Computed values

Sn3S2Te4 (P3m1) was studied in TM, where its density of states within about 0.2 eV of the Fermi level equals 0.265 states/eV per atom.
the Cu-Cd compound Cu7Cd (Fm-3m) (at 10 GPa) was studied in LAK, where its density of states within about 0.2 eV of the Fermi level equals 0.286 states/eV per atom.
Within optB88-vdW, Hf2IrPtCu2Al2 (P-4m2) is found to have a density of states within about 0.2 eV of the Fermi level of 0.510 states/eV per atom.
CsTcF6 (R-3m) (-3% biaxial strain in the (0001) plane) was studied in DFT (PBEsol) (remark: doubtful: the average over energy may be far from the value at the Fermi level itself, and can even change the other way), where its density of states within about 0.2 eV of the Fermi level equals 1.854 states/eV per atom.
Within OFR2, bcc chromium (-0.5% biaxial strain in the (001) plane) is found to have a density of states within about 0.2 eV of the Fermi level of 0.650 states/eV per atom, a mean Fermi velocity of 5.491 10⁵ m/s, an energy relative to the unstrained cell of 1.063 meV/atom and a mean in-plane stress, positive in tension of -3.084 GPa.
CoSe2 (C2/m) (at 9 GPa) was studied in rev-vdW-DF2, where its density of states within about 0.2 eV of the Fermi level equals 0.307 states/eV per atom.
Within vdW-DF-cx, the Mo-Mn-Ir compound MoMnIr6 (P-6m2) (remark: not the ground state) is found to have a density of states within about 0.2 eV of the Fermi level of 0.818 states/eV per atom, a spin polarisation near the Fermi level of 46.41 % and a largest spin moment on one atom of 2.620 μB.
Within r2SCAN+SOC, the Ti-Rh compound TiRh7 (Fm-3m) (+1% biaxial strain in the (110) plane) (remark: doubtful: the k-mesh, or the interpolation on it, may be too coarse) is found to have a density of states within about 0.2 eV of the Fermi level of 0.874 states/eV per atom.
the Ti-W-Cu compound TiW2Cu (P4mm) was studied in DFT (r2SCAN), where its density of states within about 0.2 eV of the Fermi level equals 0.928 states/eV per atom and its mean Fermi velocity equals 2.328 10⁵ m/s.
the Ti-Co compound TiCo (Pm-3m) (-2.4% uniaxial strain along [111]) was studied in BEEF-vdW, where its density of states within about 0.2 eV of the Fermi level equals 0.961 states/eV per atom, its mean Fermi velocity equals 3.321 10⁵ m/s, its spin polarisation near the Fermi level equals 43.37 %, its magnetocrystalline anisotropy (positive for an easy axis) equals 0.000 meV/atom, its magnetocrystalline anisotropy per volume (positive for an easy axis) equals 0.002 MJ/m³ and its orbital moment of the most magnetic element equals 0.036 μB.
ScGe2BiSe5 (R3m) was studied in DFT (LDA), where its density of states within about 0.2 eV of the Fermi level equals 0.184 states/eV per atom.
Within DFT (PBEsol), Ge7C (Pmm2) is found to have a density of states within about 0.2 eV of the Fermi level of 0.070 states/eV per atom.
Within DFT (r2SCAN), PbSiGe2 (Pmm2) is found to have a density of states within about 0.2 eV of the Fermi level of 0.068 states/eV per atom, a shear modulus (Hill average) of 35.66 GPa, a Young's modulus (Hill average) of 88.52 GPa, a Poisson's ratio (Hill average) of 0.241, a longitudinal speed of sound in a polycrystal of 4.161 km/s and a transverse speed of sound in a polycrystal of 2.430 km/s.
Sr2RuAlO6 (strontium ruthenium aluminum oxide) (Fm-3m) was studied in DFT (PBEsol) (remark: not the ground state), where its density of states within about 0.2 eV of the Fermi level equals 0.340 states/eV per atom, its spin polarisation near the Fermi level equals 9.45 % and its largest spin moment on one atom equals 1.497 μB.
Within DFT (PBEsol), Hf2GaN (R3m) (on the lattice of Hf2AlN) is found to have a density of states within about 0.2 eV of the Fermi level of 0.362 states/eV per atom and a mean Fermi velocity of 4.758 10⁵ m/s.
Hf6RuGa2 (P-62m) (at 8 GPa) was studied in vdW-DF2, where its density of states within about 0.2 eV of the Fermi level equals 0.911 states/eV per atom.
Within DFT (LDA), the Ru-Ga compound RuGa (Immm) is found to have a density of states within about 0.2 eV of the Fermi level of 0.753 states/eV per atom and a mean Fermi velocity of 4.229 10⁵ m/s.
the Ta-Ni compound TaNi (Pm-3m) was studied in WC, where its density of states within about 0.2 eV of the Fermi level equals 1.336 states/eV per atom and its mean Fermi velocity equals 3.437 10⁵ m/s.
Within HSE06+D3(BJ), NbPtS2Se2 (Pm) is found to have a density of states within about 0.2 eV of the Fermi level of 0.338 states/eV per atom.
the Ca-Ag-Ga compound Ca3Ag2Ga (P4/mmm) (-2% biaxial strain in the (100) plane) was studied in DFT (LDA), where its density of states within about 0.2 eV of the Fermi level equals 0.627 states/eV per atom.
Zr4AsP3 (Pm-3m) was studied in DFT (r2SCAN) (remark: doubtful), where its density of states within about 0.2 eV of the Fermi level equals 0.422 states/eV per atom.
body-centered cubic tantalum (+0.5% biaxial strain in the (111) plane) was studied in DFT (LDA), where its density of states within about 0.2 eV of the Fermi level equals 1.316 states/eV per atom, its mean Fermi velocity equals 6.185 10⁵ m/s, its energy relative to the unstrained cell equals 0.839 meV/atom and its mean in-plane stress, positive in tension equals 1.448 GPa.
the Ce-Ni-Al compound CeNiAl (P-62m) (on the lattice of CeNiCd) was studied in DFT (PBEsol) (remark: doubtful: the average over energy may be far from the value at the Fermi level itself, and can even change the other way), where its density of states within about 0.2 eV of the Fermi level equals 2.002 states/eV per atom.
Within DFT (PBEsol), HfTiAsB (P63mc) is found to have a density of states within about 0.2 eV of the Fermi level of 0.336 states/eV per atom, a shear modulus (Hill average) of 89.89 GPa, a Young's modulus (Hill average) of 225.9 GPa, an elastic constant C11 of 226.4 GPa, an elastic constant C12 of 95.31 GPa and an elastic constant C13 of 121.2 GPa.